Q: What does r²SCAN+U give for NaFeZr2F11 in No. 12 (remark: the magnetic order is undecided)?
A: The largest local moment is 3.48 μ_B, the μ_0M is 0.00 T and the energetic preference for ferromagnetism over the lowest-lying alternative ordering is 0.0 meV per magnetic atom.